Calculated properties

Within TM, FeCSi (C2/m, monoclinic) (↑↓↑↓ spin stacking of (010) planes) is found to have a magnetic moment per atom of 0.00 μ_B/atom.
Within DFT-LDA, Co2Ni7 (P-31m) is found to have a magnetic moment per atom of 0.85 μ_B/atom.